Simulation summary

At the r²SCAN level, Sr₂BeSi₂O₇ (space group P4₂/mnm) shows a net magnetic moment μ of 0.00 μ_B/atom.

According to HSE06 + SOC, the interface of InAsSb (6.25% Sb) with In₀.₁₈₇₅Al₀.₀₆₂₅Ga₀.₇₅Sb grown on GaSb(001) has a conduction band step from InAs₀.₉₃₇₅Sb₀.₀₆₂₅ to In₀.₁₈₇₅Al₀.₀₆₂₅Ga₀.₇₅Sb of 0.857 eV, a valence band step from In₀.₁₈₇₅Al₀.₀₆₂₅Ga₀.₇₅Sb to InAs₀.₉₃₇₅Sb₀.₀₆₂₅ of -0.551 eV, a calculated energy gap of InAs₀.₉₃₇₅Sb₀.₀₆₂₅ of 0.208 eV and a calculated energy gap of In₀.₁₈₇₅Al₀.₀₆₂₅Ga₀.₇₅Sb of 0.514 eV.

According to r²SCAN+rVV10 with HSE06 band edges, I4/mmm MoSi2(110) on F-43m AlSb(111)B, fit 3 (remark: this method failed a lab check: a barrier's change between two metals on one substrate) has an electron barrier height of 0.785 eV and a hole barrier height of 0.769 eV.

At the r²SCAN+rVV10 with HSE06 band edges level, R-3c LaAlO3(0001) on P63/mmc InSe(0001) shows a valence band step from InSe to LaAlO₃ of -1.46 eV and a conduction band step from InSe to LaAlO₃ of 2.66 eV.

At the r²SCAN+rVV10 with HSE06 band edges level, a SrMg₂Sb₂(101̄1)/BaMg₂Sb₂(101̄1) stack shows a valence band step from BaMg₂Sb₂ to SrMg₂Sb₂ of 0.0642 eV and a conduction band step from BaMg₂Sb₂ to SrMg₂Sb₂ of 0.193 eV.

At the r²SCAN+rVV10 level, the Cu(100)/SnF₄(001) interface (remark: this method failed a lab check: work of separation) shows a work of separation W_sep of 0.605 J m-2.

According to r²SCAN+rVV10 with HSE06 band edges, a monoclinic HfZrO₄(102̄) [ferroelectric hafnia (210)]/ScAl₃N₄(010) [wurtzite (11-20)] stack has a valence band step from ScAl₃N₄ to HfZrO₄ of -1.42 eV and a conduction band step from ScAl₃N₄ to HfZrO₄ of -0.738 eV.

According to r²SCAN+rVV10, the ZrGeO₄(001)/GeAsSe(001) interface has a work of separation W_sep of 0.492 J m-2, a shortest nearest-neighbour distance across the interface of 2.99 Å and an interfacial dipole energy of 0.735 eV.

According to r²SCAN+rVV10, the TiSi₂(010) [Cmcm]/tetragonal HfO₂(001) interface (remark: this method failed a lab check: work of separation) has a work of separation W_sep of 2.42 J m-2.

According to r²SCAN+rVV10 with HSE06 band edges, a Mg₂Si(111)/RbHoO₂(101̄4) stack (remark: 4f levels left out) has a valence band step from RbHoO₂ to Mg₂Si of 3.84 eV and a conduction band step from RbHoO₂ to Mg₂Si of -0.689 eV.

According to r²SCAN, Ni₉Ge₂Si (space group P3̄m1) has a cell volume per atom of 10.8 Å3/atom.

At the r²SCAN+rVV10 with HSE06 band edges level, Pnma YF3(010) on R-3m RbNdO2(10-14) (remark: 4f levels left out) shows a valence band step from RbNdO₂ to YF₃ of -4.25 eV and a conduction band step from RbNdO₂ to YF₃ of 1.27 eV.

According to HSE06 + SOC, In0.1875Ga0.8125As0.6875Sb0.3125/Al0.75Ga0.25As0.375Sb0.625 on InP(001) has a conduction band step from In₀.₁₈₇₅Ga₀.₈₁₂₅As₀.₆₈₇₅Sb₀.₃₁₂₅ to Al₀.₇₅Ga₀.₂₅As₀.₃₇₅Sb₀.₆₂₅ of 0.739 eV, a valence band step from Al₀.₇₅Ga₀.₂₅As₀.₃₇₅Sb₀.₆₂₅ to In₀.₁₈₇₅Ga₀.₈₁₂₅As₀.₆₈₇₅Sb₀.₃₁₂₅ of 0.102 eV, a calculated energy gap of In₀.₁₈₇₅Ga₀.₈₁₂₅As₀.₆₈₇₅Sb₀.₃₁₂₅ of 0.569 eV and a calculated energy gap of Al₀.₇₅Ga₀.₂₅As₀.₃₇₅Sb₀.₆₂₅ of 1.41 eV.

According to r²SCAN+rVV10 with HSE06 band edges, a perovskite CaSnO₃(100)/SiC(110) [F4̄3m] stack has a valence band step from SiC to CaSnO₃ of -2.41 eV and a conduction band step from SiC to CaSnO₃ of -0.423 eV.

According to r²SCAN, β1-trinickel silicide has a net magnetic moment μ of 0.00 μ_B/atom.

According to r²SCAN+rVV10, the SnS₂(0001)/c-BN(110) interface has a work of separation W_sep of 0.281 J m-2, a shortest nearest-neighbour distance across the interface of 3.33 Å and an interfacial dipole energy of 0.0469 eV.

According to r²SCAN+rVV10 with HSE06 band edges, a ZnO(101̄0)/Se(101̄0) stack, lattice match 2 has a valence band step from Se to ZnO of -1.27 eV and a conduction band step from Se to ZnO of -0.326 eV.

According to r²SCAN+rVV10, P6/mmm LaGa2(0001) on P63mc BeO(10-10) has a shortest nearest-neighbour distance across the interface of 2.54 Å and an interfacial dipole energy of 0.686 eV.

At the HSE06 + SOC level, the interface of InGaN (31.25% In) with AlGaN (87.5% Al) grown on In₀.₀₆₂₅Ga₀.₉₃₇₅N(0001) (remark: this method failed a lab check: barrier for holes) shows a valence band step from Al₀.₈₇₅Ga₀.₁₂₅N to In₀.₃₁₂₅Ga₀.₆₈₇₅N of 0.773 eV.

At the r²SCAN+rVV10 level, the cubic TaN(100)/BeSiN₂(010) interface shows a shortest nearest-neighbour distance across the interface of 1.72 Å and an interfacial dipole energy of -1.24 eV.

According to r²SCAN+rVV10 with HSE06 band edges, Ir(111) on HfO2(210) (polar orthorhombic hafnia structure) has an electron barrier height of 3.45 eV.

According to r²SCAN+rVV10, the NaI(100)/SrO₂(001) interface has a work of separation W_sep of 0.282 J m-2, a shortest nearest-neighbour distance across the interface of 2.52 Å and an interfacial dipole energy of 0.335 eV.

At the r²SCAN+rVV10 level, the hexagonal Co(0001)/SiO₂(101) [I4̄2d] interface (remark: this method failed a lab check: work of separation) shows a work of separation W_sep of 1.11 J m-2.

According to r²SCAN+rVV10 with HSE06 band edges, a ScAl₃(111)/hexagonal Si₃N₄(101̄0) stack (remark: this method failed a lab check: a barrier's change between two metals on one substrate) has an electron barrier height of 3.12 eV and a hole barrier height of 2.67 eV.